Computed values

In-Ga-O in the amorphous phase (In:Ga at. ratio 1:2), Ga atom (bonded to 5 O; 2.41 Å from the defect) at an O vacancy (charge +2; the missing O was bonded to 2 In and 2 Ga; nearest metals In at 2.0 Å, Ga at 2.3 Å, Ga at 2.4 Å, In at 2.5 Å and In at 3.5 Å) / HSE06 on r2SCAN geometries (remark: such values missed their lab check; a learned potential made the glass) / C_Q (e²qQ/h) of ⁷¹Ga 18.0 MHz
Ga-Zn-O in the amorphous phase (Ga:Zn at. ratio 2:1), Ga atom (bonded to 4 O; 3.62 Å from the defect) at an O vacancy holding one H (charge +1; as H on metal; the missing O was bonded to 2 Ga and 1 Zn; nearest metals Ga at 1.6 Å, Zn at 2.4 Å, Ga at 2.4 Å, Ga at 3.1 Å and Ga at 3.1 Å) / r²SCAN (remark: such values missed their lab check; a learned potential made the glass) / C_Q (e²qQ/h) of ⁷¹Ga -17.7 MHz / quadrupolar asymmetry parameter ηQ 0.41
a-In–Ga–Zn–O with cation ratio In:Ga:Zn = 2:3:1, Ga atom (bonded to 4 O; 3.91 Å from the defect) at interstitial H (charge +1; as a hydroxyl; nearest metals Ga at 2.3 Å, Ga at 2.5 Å, Ga at 2.5 Å, Ga at 2.9 Å and Zn at 3.0 Å) / HSE06 on r2SCAN geometries (remark: such values missed their lab check; a learned potential made the glass; includes a lasting rearrangement of the glass) / C_Q (e²qQ/h) of ⁷¹Ga -17.2 MHz
a-In–Ga–Zn–O with cation ratio In:Ga:Zn = 1:4:1, Ga atom (bonded to 4 O at 1.82 to 1.86 Å) (the highest in coupling of 3 such), quenched structure 5, no defects / r2SCAN with semicore states (remark: such values missed their lab check; a learned potential made the glass) / C_Q (e²qQ/h) of ⁷¹Ga 15.8 MHz
Ga-Zn-O in the amorphous phase (Ga:Zn at. ratio 5:1), Ga atom (bonded to 4 O; 2.88 Å from the defect) at an O vacancy holding one H (charge +1; as H on metal; the missing O was bonded to 2 Ga and 1 Zn; nearest metals Ga at 2.0 Å, Ga at 2.0 Å, Zn at 2.6 Å, Ga at 3.1 Å and Ga at 3.3 Å) / LAK on r2SCAN geometries (remark: such values missed their lab check; a learned potential made the glass) / C_Q (e²qQ/h) of ⁷¹Ga 16.6 MHz
In-Ga-O in the amorphous phase (In:Ga at. ratio 1:5), Ga atom (bonded to 5 O; 3.96 Å from the defect) at an O vacancy with one H 2.9 Å away (charge -1; as H on metal; the missing O was bonded to 4 Ga; the metals nearest to the vacant site are Ga at 1.4 Å, Ga at 1.5 Å, Ga at 2.4 Å, Ga at 3.5 Å and Ga at 3.8 Å) / LAK on r2SCAN geometries (remark: such values missed their lab check; a learned potential made the glass; metals trap two of the electrons, and in HSE06 such forms are almost never as stable as charge +1) / C_Q (e²qQ/h) of ⁷¹Ga -29.4 MHz
amorphous-phase Ga2O3, Ga atom (bonded to 5 O; to 4 O without the defect; 3.50 Å from the defect) at an O vacancy holding one H (charge +1; as H on metal; the missing O was bonded to 3 Ga; nearest metals Ga at 1.7 Å, Ga at 1.9 Å, Ga at 2.3 Å, Ga at 3.0 Å and Ga at 3.7 Å) / HSE06 on r2SCAN geometries (remark: such values missed their lab check; a learned potential made the glass) / C_Q (e²qQ/h) of ⁷¹Ga -21.3 MHz
Ga-Zn-O in the amorphous phase (Ga:Zn at. ratio 1:1), Ga atom (bonded to 4 O; 2.95 Å from the defect) at interstitial H (charge -1; as a hydroxyl; nearest metals Zn at 2.5 Å, Ga at 2.5 Å, Zn at 2.5 Å, Ga at 2.6 Å and Ga at 3.0 Å) / LAK on r2SCAN geometries (remark: such values missed their lab check; a learned potential made the glass; metals trap two of the electrons; includes a lasting rearrangement of the glass) / C_Q (e²qQ/h) of ⁷¹Ga -16.7 MHz
a-In–Ga–Zn–O with cation ratio In:Ga:Zn = 1:2:1, Ga atom (bonded to 4 O; 3.89 Å from the defect) at interstitial H (charge -1; as H on metal; nearest metals Ga at 1.6 Å, In at 2.1 Å, Zn at 2.9 Å, Zn at 3.4 Å and Zn at 3.4 Å) / LAK on r2SCAN geometries (remark: such values missed their lab check; a learned potential made the glass; usually not the lowest form at this charge; includes a lasting rearrangement of the glass) / C_Q (e²qQ/h) of ⁷¹Ga -10.5 MHz
amorphous In-Ga oxide (In:Ga = 1:1), Ga atom (neighbours O at 1.88, 1.90, 1.91 and 2.03 Å; H at 1.67 Å; nearest metal In at 2.94 Å; 1.67 Å from the defect) at an O vacancy with one H 2.1 Å away (charge -1; as H on metal; the missing O was bonded to 1 In and 2 Ga; the metals nearest to the vacant site are Ga at 1.4 Å, In at 1.7 Å, Ga at 2.5 Å, Ga at 3.4 Å and Ga at 3.4 Å) / LAK on r2SCAN geometries (remark: such values missed their lab check; a learned potential made the glass; the structure isn't a minimum in HSE06; metals trap two of the electrons, and in HSE06 such forms are almost never as stable as charge +1) / C_Q (e²qQ/h) of ⁷¹Ga 19.3 MHz / quadrupolar asymmetry parameter ηQ 0.50